Calculated properties

Task: estimate the HSE result for rhombohedral YLiPo2 [R-3m].
Answer: E_form -1.3 eV per atom

Q: What does vdW-DF-cx give for rhombohedral PdCoGe2Si2 [R3m] (remark: doubtful: it includes the strain energy of another functional's geometry)?
A: The E_form is -0.2 eV per atom.

Task: estimate the PET-OMat-S (machine-learned potential) result for orthorhombic PtNiVSi3 [I2_12_12_1].
Answer: E_form -0.4 eV per atom

Q: What does r²SCAN give for monoclinic Ca6SeTe5 [C2/m]?
A: The E_form is -2.0 eV per atom.

Task: estimate the GGA-PBEsol result for tetragonal Cu2Pt [I4_1/amd].
Answer: E_form -0.1 eV per atom

Task: estimate the r²SCAN-L result for Al12CoNi2 [C2/m] (remark: doubtful: it includes the strain energy of another functional's geometry).
Answer: E_form -0.2 eV per atom

Q: What does GGA-PBEsol give for tetragonal RuOs3Ta12 [I4/mmm]?
A: The E_form is -0.2 eV per atom.

Q: What does r²SCAN give for tetragonal Al3CuNi2 [P4/mmm]?
A: The E_form is -0.5 eV per atom.

Task: estimate the mBEEF result for a nanosheet of monoclinic VMoTe4 [Cm] (1L) (remark: doubtful: it includes the strain energy of another functional's geometry).
Answer: E_form -0.3 eV per atom

Task: estimate the PET-MAD-S 1.6 (machine-learned potential) result for hexagonal Sn2Al3RuY3 [P-62m].
Answer: E_form -0.8 eV per atom

Task: estimate the r²SCAN result for hexagonal InIrHf [P-62m].
Answer: E_form -0.7 eV per atom

Task: estimate the r²SCAN result for orthorhombic YAsSe [Pnma].
Answer: E_form -1.7 eV per atom

Task: estimate the PBEsol+D3(BJ) result for monoclinic Ga4SiO8 [C2/m] (remark: doubtful: it includes the strain energy of another functional's geometry).
Answer: E_form -2.1 eV per atom

Q: What does rev-vdW-DF2 give for monoclinic VMoReSe5Te [Cm]?
A: The E_form is -0.5 eV per atom.

Task: estimate the SevenNet-0 (machine-learned potential) result for tetragonal BiSnAg2Au2 [I4mm].
Answer: E_form -0.1 eV per atom

Q: What does MACE-MPA-0 (machine-learned potential) give for monoclinic Zn3Pd2Sr2 [C2/m]?
A: The E_form is -0.5 eV per atom.

Task: estimate the GGA-PBEsol result for orthorhombic PbCaGeO4 [Fdd2].
Answer: E_form -2.0 eV per atom

Task: estimate the MACE-MPA-0 (machine-learned potential) result for monoclinic ZnHgS2 [Cm].
Answer: E_form -0.5 eV per atom

Q: What does GGA-PBEsol give for PtGeSb [P21/c]?
A: The E_form is -0.5 eV per atom.

Task: estimate the LDA result for triclinic CaGe2O5 [P-1].
Answer: E_form -2.5 eV per atom

Q: What does OFR2 give for tetragonal Pt4Si [P4/nmm] (remark: doubtful: it includes the strain energy of another functional's geometry)?
A: The E_form is -0.4 eV per atom.

Task: estimate the MS-B86bl result for trigonal AlCu2Ag2 [P3m1] (remark: doubtful: it includes the strain energy of another functional's geometry).
Answer: E_form 0.0 eV per atom

Task: estimate the r²SCAN+D4 result for KNaZnO2 [C2/c].
Answer: E_form -1.5 eV per atom

Task: estimate the PET-MAD-S 1.6 (machine-learned potential) result for Pt2AgGa2 [P4/mbm].
Answer: E_form -0.5 eV per atom